First-principles data

r2SCAN gives NiRuGa2 (space group P4/mmm) a volume of 13 Å³/atom.